γ-TaNO, Ir$_{\mathrm{Ta}}$ (next to 3 N and 3 O), 1 in 12 by r2SCAN+rVV10 (remark: doubtful: it includes the strain energy of another functional's geometry) -> ΔE$_{sub}$ 8.07 eV